First-principles data

Compound; Symmetry; System; Functional; Remark; Result
Rb2PdSeS; C2/m, No. 12; -; PBE0; -; calculated Eg 2.8 eV
Ba2Au2Zn; Immm, No. 71; cell parameters taken from Ba2Rh2Zn; HSE03; -; calculated Eg 0.0 eV
K2Li4PSb; Pmm2; -; optPBE-vdW; -; electron band mass 0.27 m_e
C54 TiGe2; Fddd, No. 70; (001) biaxial strain, ε = -1%; r2SCAN; -; "density of states N(E) averaged over approximately EF ± 0.2 eV 0.339 states/eV per atom; energy relative to the unstrained structure 2.317 meV atom⁻¹; mean in-plane stress (negative in compression) -2.324 GPa"
Na5CuSbAs; R3m, No. 160; -; r²SCAN+D3(BJ)+SOC; -; V/N 24 Å^3/atom
NiAs-type MgSe; P63/mmc, No. 194; +3% biaxial strain parallel to (0001), zero out-of-plane strain; PBEsol; -; "energy relative to the unstrained structure 15.21 meV atom⁻¹; mean in-plane stress (negative in compression) 4.232 GPa"
Ti2WAl3; Cmmm, No. 65; -; r2SCAN; -; "volumetric mass density 6.388 g cm⁻³; avg. NN distance rNN 2.708 Å; a-axis length 4.047 Å; cell parameter along the b axis 11.07 Å; unit-cell parameter c 4.185 Å; average distance from the W site to its 12 nearest neighbors 2.793 Å"
RhPdZn2; P4/mmm, No. 123; -; r2SCAN; -; formation enthalpy -0.6 eV atom⁻¹
Mn2OsSi; Pmmm; -1.2% biaxial strain in the (100) plane; OFR2; doubtful; V/N 12 Å^3/atom
ZnGeSe2; R3m, No. 160; -; r²SCAN+rVV10; -; calculated Eg 1.3 eV
Hg2Ge2Bi3As; C2, No. 5; -; N12; -; formation enthalpy 0.2 eV atom⁻¹
pyrite-type SiN2; -; +1.5% [110] uniaxial strain; r²SCAN+D3(BJ); -; "lowest ω_opt(Γ) (< 0 if imaginary) 414.3 cm^-1; average ε∞ 5.214; polarization-averaged long-wavelength refractive index 2.283"
PdPtAgIn; I4/mmm; -; r2SCAN; -; formation enthalpy -0.4 eV atom⁻¹
Pb3SnS4; C2/m; -0.75% biaxial strain in the (001) plane; HSE03; -; calculated Eg 0.3 eV
HfZrLiZn; P4mm, No. 99; -; PET-OMat-S (machine-learned potential); without LO-TO splitting; highest Γ-point phonon frequency 413 cm^-1
CdMg3ZnS2Te3; Cm, No. 8; (001) biaxial strain, ε = -1.6%; HISS; -; calculated Eg 2.5 eV
AgAl3P2Se2; P-4m2, No. 115; -; PBEsol; -; "elastic stiffness constant C33 103.4 GPa; elastic stiffness constant C44 30.00 GPa; Poisson's ratio (Voigt–Reuss–Hill average) 0.333; longitudinal acoustic velocity (polycrystalline average) 5.356 km/s; aggregate shear-wave velocity VS 2.678 km/s; Debye temperature from elastic constants 318.1 K"
BaCa2PSb; P4mm, No. 99; -; PBEsol; -; "elastic stiffness constant C33 28.18 GPa; elastic stiffness constant C44 7.50 GPa; Poisson's ratio (Voigt–Reuss–Hill average) 0.323; longitudinal acoustic velocity (polycrystalline average) 3.616 km/s; aggregate shear-wave velocity VS 1.851 km/s; Debye temperature from elastic constants 185.6 K"
Tl2BaSn2Te4; C2/m; -1.5% uniaxial strain along [010]; PBEsol; doubtful; "average ε∞ 17.91; polarization-averaged long-wavelength refractive index 4.232"
CsRb3K2As2; P3m1, No. 156; pressurized to 2 GPa; PBEsol; -; V/N 36 Å^3/atom
Mg5Cu3; Cmmm, No. 65; -; HSE06; -; formation enthalpy 0.0 eV atom⁻¹
PdPtSb; F-43m, No. 216; -; PET-MAD-S 1.6 (machine-learned potential); without LO-TO splitting; highest Γ-point phonon frequency 179 cm^-1
Mg3Hg2ZnS6; P3m1; -; PBEsol; -; V/N 23 Å^3/atom
Ti3Zn2Si; P4/mmm, No. 123; -; LDA; -; V/N 14 Å^3/atom
Sr2HgO2Cl2; C2/m, No. 12; (001) biaxial strain, ε = +1%; r2SCAN; -; V/N 22 Å^3/atom
BaLaTi2O5; P4/mmm, No. 123; -; MACE-MPA-0 (machine-learned potential); -; "shear modulus (VRH average) 74.78 GPa; VRH Young's modulus 192.8 GPa; elastic stiffness constant C11 293.4 GPa; elastic stiffness constant C12 136.3 GPa; elastic stiffness constant C13 90.23 GPa; elastic stiffness constant C33 196.0 GPa"
Ag3Sb; Pmmn, No. 59; (010) biaxial strain, ε = +0.75%; r²SCAN+SOC; -; "density of states N(E) averaged over approximately EF ± 0.2 eV 0.185 states/eV per atom; energy relative to the unstrained structure 0.676 meV atom⁻¹; mean in-plane stress (negative in compression) 0.767 GPa"
Cd4HgSeTe4; I-4, No. 82; +2.4% uniaxial deformation along [110], cell otherwise fixed; HSE06; -; calculated Eg 1.0 eV
V2Cu3; I4/mmm, No. 139; cell parameters taken from V2Co3; r2SCAN; -; density of states N(E) averaged over approximately EF ± 0.2 eV 0.859 states/eV per atom
IBrCl2; P-1, No. 2; pressurized to 4 GPa; MACE-MPA-0+D3(BJ) (machine-learned potential); -; V/N 27 Å^3/atom
TaSi2C3; P3m1, No. 156; +2% uniaxial deformation along [0001], cell otherwise fixed; SCAN; -; density of states N(E) averaged over approximately EF ± 0.2 eV 0.367 states/eV per atom
MgZnS2; I-42d, No. 122; pressurized to 3 GPa; PBEsol; -; "lowest ω_opt(Γ) (< 0 if imaginary) 91.31 cm^-1; average ε∞ 5.021; polarization-averaged long-wavelength refractive index 2.241; birefringence (ne − no) 0.017"